CuCdAlS3 (space group Cm) | DFT-r2SCAN (remark: doubtful) | hole mass (harmonic mean over directions) 1.084 m_e
FeZn5Cd (space group Ama2) | SevenNet-l3i5 (machine-learned potential) (remark: without LO-TO splitting) | highest zone-center phonon frequency 263 cm-1
Pt4Ni3Sn (space group I4/mmm), spins ferromagnetic | HISS | net magnetic moment 0.55 μB/atom
Mg5HgSe3Te3 (space group P3m1) | SevenNet-l3i5 (machine-learned potential) | formation energy -0.88 eV/atom